Computed values

| Formula | Space group | Functional | Result |
|---|---|---|---|
| Zr<sub>5</sub>Fe<sub>2</sub>Sb | I4/mcm | r2SCAN | DOS(E<sub>F</sub>) (with SOC) 0.82 per eV per atom |
| HfGa<sub>3</sub> | I4/mmm | r2SCAN | DOS(E<sub>F</sub>) (with SOC) 0.23 per eV per atom |
| Sc<sub>8</sub>AgTe<sub>3</sub> | Pm | r2SCAN | DOS(E<sub>F</sub>) (with SOC) 0.89 per eV per atom |
| Y3Pt12Zn | P4/mmm | r2SCAN | DOS(E<sub>F</sub>) (with SOC) 0.71 per eV per atom; cohesive energy E<sub>c</sub> including the spin-orbit interaction 5.56 eV/atom |
| Sc<sub>8</sub>As<sub>3</sub>Te<sub>4</sub>Se | R-3m | r2SCAN | DOS(E<sub>F</sub>) (with SOC) 0.45 per eV per atom |
| SrIrSiN | P4/nmm | r2SCAN | DOS(E<sub>F</sub>) (with SOC) 0.10 per eV per atom |
| Sr<sub>2</sub>ScPt<sub>4</sub>Zn<sub>3</sub> | P-4m2 | r2SCAN | DOS(E<sub>F</sub>) (with SOC) 0.46 per eV per atom |
| SrAuIn<sub>4</sub> | Pmma | r2SCAN | DOS(E<sub>F</sub>) (with SOC) 0.41 per eV per atom |
| Ca<sub>2</sub>AgGa<sub>6</sub>Sn | P-4m2 | r2SCAN | DOS(E<sub>F</sub>) (with SOC) 0.21 per eV per atom |
| MgHfCoRh | F-43m | r2SCAN | DOS(E<sub>F</sub>) (with SOC) 0.36 per eV per atom; cohesive energy E<sub>c</sub> including the spin-orbit interaction 4.91 eV/atom |
| Sc<sub>6</sub>CoIr<sub>5</sub> | Cmmm | r2SCAN | DOS(E<sub>F</sub>) (with SOC) 0.21 per eV per atom; cohesive energy E<sub>c</sub> including the spin-orbit interaction 6.04 eV/atom |
| Pt2RhAl | Fmmm | r2SCAN | DOS(E<sub>F</sub>) (with SOC) 0.60 per eV per atom; cohesive energy E<sub>c</sub> including the spin-orbit interaction 5.45 eV/atom |
| YPd<sub>3</sub>Au<sub>2</sub> | Cmmm | r2SCAN | DOS(E<sub>F</sub>) (with SOC) 0.30 per eV per atom |
| Sc<sub>4</sub>AsTe<sub>2</sub>Se | P2/m | r2SCAN | DOS(E<sub>F</sub>) (with SOC) 0.49 per eV per atom |
| Sc3Pt4Zn4 | Immm | r2SCAN | DOS(E<sub>F</sub>) (with SOC) 0.44 per eV per atom; cohesive energy E<sub>c</sub> including the spin-orbit interaction 4.34 eV/atom |
| MnPd<sub>6</sub>Pt<sub>2</sub> | C2/m | r2SCAN | DOS(E<sub>F</sub>) (with SOC) 1.35 per eV per atom |
| FeIr<sub>2</sub> | C2/m | r2SCAN | DOS(E<sub>F</sub>) (with SOC) 0.80 per eV per atom; cohesive energy E<sub>c</sub> including the spin-orbit interaction 5.88 eV/atom |
| Y4Sb3 | I-43d | r²SCAN+rVV10 | DOS(E<sub>F</sub>) (with SOC) 0.62 per eV per atom |
| Ni6GaSn | P-6m2 | r2SCAN | DOS(E<sub>F</sub>) (with SOC) 0.59 per eV per atom |
| Ti<sub>2</sub>Ta<sub>3</sub>Si<sub>4</sub> | P2<sub>1</sub>/c | r2SCAN | DOS(E<sub>F</sub>) (with SOC) 0.36 per eV per atom; cohesive energy E<sub>c</sub> including the spin-orbit interaction 6.30 eV/atom |
| Zr<sub>2</sub>Pt<sub>9</sub>Au | P4/mmm | r2SCAN | DOS(E<sub>F</sub>) (with SOC) 0.66 per eV per atom |
| Au<sub>2</sub>InBi<sub>2</sub> | P6<sub>3</sub>/mmc | r²SCAN+rVV10 | DOS(E<sub>F</sub>) (with SOC) 0.44 per eV per atom |
| Ca<sub>2</sub>ZnBi<sub>2</sub> | Ibam | r²SCAN+rVV10 | DOS(E<sub>F</sub>) (with SOC) 0.10 per eV per atom |
| Ta<sub>2</sub>NbMo | Fm-3m | r2SCAN | DOS(E<sub>F</sub>) (with SOC) 1.08 per eV per atom |